Formula, Symmetry, System, Method, Remark, Result
HfZrO4, "Pc, #7", "Au substituting for Hf (AuHf), polar orthorhombic phase, Hf and Zr in alternate (001) planes, charge -2, spin 1/2, about C1 symmetry, nucleus: Hf with 7 O at 2.05 to 2.26 Å, 3.68 Å from the atom with the most spin", r2SCAN on HSE06 geometries, -, spin-up minus spin-down electron count in the atom's Voronoi cell 0.003 electrons
bare bixbyite Y2O3(111), -, "surface Y atom (bonded to 5 O, and to 2 O of the adsorbate; 1.1 Å below the adsorbate-free surface's top heavy atom) beside reacted hexafluoroacetylacetone (enol) (split into C5HF6O2 (on Y) and H (on O)), coverage 0.52 per nm²", r2SCAN ΔSCF on r2SCAN+rVV10 geometries, "its lab check passed, but had no case like this; other products may be lower; less sure for a transition metal in a compound", XPS chemical shift of Y 3d5/2 from the substrate component 0.32 eV; initial-state part of BE(Y 3d5/2) − BE(substrate Y 3d5/2) 0.23 eV; final-state component of the Y 3d5/2 CLS (referenced to the substrate line) 0.09 eV
gas-phase dissociative ionization e⁻ + AlMe3(py) → AlMe2(py) + CH3⁺ + 2 e⁻, -, py: pyridine, CCSD(T)//ωB97X-D3(BJ), not checked against measurements, thermodynamic threshold energy at 0 K 12.96 eV
a free-standing (10-10) film of 4 cation layers cut from hexagonal (P-3m1) La2O3, -, "indexed on a 3.9 × 3.9 × 6.1 Å cell, 2×1 cell, with 2 H2O taken up on each face per 48 Å² cell", r2SCAN+rVV10, this method missed its lab check, "specific surface energy (mean of both faces, relative to the crystal and free H2O at 0 K) 0.09 J m-2"
normal spinel MgAl2O4, -, "Sb substituting for Mg (SbMg), using elemental reference phases for the atomic chemical potentials", hybrid DFT (HSE06), not checked against measurements, "formation energy with the Fermi level at midgap 6.84 eV; most stable charge state with the Fermi level at midgap 1 e; formation energy (charge +3, Fermi level at VBM) -1.89 eV; formation energy (charge +2, Fermi level at VBM) 0.49 eV; formation energy (charge +1, Fermi level at VBM) 3.25 eV; formation energy (charge 0, Fermi level at VBM) 8.65 eV"
trigonal Nb2N, "P-31m, #162", "solute Mg atoms, element-rich limits at μi = μi(pure element) or where a vacancy formation energy reaches zero, other compounds neglected", RPBE on r2SCAN geometries, the same calculation in r2SCAN missed its lab check, "Q (V_Nb mechanism, equilibrium, Nb-rich, from the most stable site) 5.70 eV; activation energy for Nb-vacancy-mediated diffusion at equilibrium under N-rich conditions, referenced to the most stable site 4.48 eV"
aqueous oxidation of the Si-C bond of Si(OH)2F-CH3 (a cluster model of a low-k organosilicate) by peracetic acid, -, "3 additional explicit water molecules, 1 M etchant, stepwise oxidation", LC-ωPBE-D3(BJ)/SMD//B3LYP-D4, "this method missed its lab check; in ωB97M-V/SMD it lies below a neighboring minimum, so is no barrier from that side", activation free energy ΔG‡ from the isolated reactants to TS1 at 25 °C (H transfer with formation of the Si-O bond) 62.9 kJ mol⁻¹
reaction Co(cyclo[CCHCHCHCH])* → Co* + cyclo[CCHCHCHCH]* on Co/Si-terminated CoSi2(110), -, -, RPBE//rev-vdW-DF2, the saddle has no imaginary mode on a rigid slab, energy barrier for the surface reaction from the adsorbed initial state 0.42 eV
gas-phase reaction SnCl4 + CH3SH → Sn(CH3S)Cl3 + HCl, -, -, ωB97X-D3(BJ), -, r(Sn–S) for the bond formed in the first product 2.33 angstrom; MBO of the newly formed Sn–S bond in product 1 1.08; charge on Sn in the first product from Hirshfeld population analysis 0.51 e; r_H–Cl (new bond in product 2) 1.28 angstrom; Mayer bond order of the new H-Cl bond in the second product 0.99
orthorhombic MoN, "Pnma, #62", "Os interstitial migration, lattice constants b < c < a", PBEsol on r2SCAN geometries, "not checked against measurements; the perfect host can distort, which makes this less sure", migration energy along [010] 3.21 eV; migration barrier within the (100) plane 3.48 eV; Em (3D) 3.79 eV; highest saddle-point energy along the Os diffusion path relative to bulk Os 11.22 eV
α-Al2O3(0001) hydroxylated to 5.1 terminal OH/nm² and 5.1 bridging OH/nm², -, "reaction O-H* + SiH2Cl2 → O-SiH2Cl* + HCl (first ligand exchange), A_cell = 1.37 nm²", r2SCAN+rVV10, -, final-state Si–O bond length (new bond) 1.60 angstrom
4H-SiC, "P6_3mc, #186", "Mg substituting for Si paired with Sc substituting for Si (MgSi–ScSi), 4H polytype, charge -1, spin 1, on the hexagonal site of Si and the quasi-cubic site of Si, about C1 symmetry, nucleus: Si with 4 C at 1.80 to 1.89 Å, 1.8 Å from the atom with the most spin", DD-PBE0 on HSE06 geometries, the ground state is unsure, spin-up minus spin-down electron count in the atom's Voronoi cell 0.006 electrons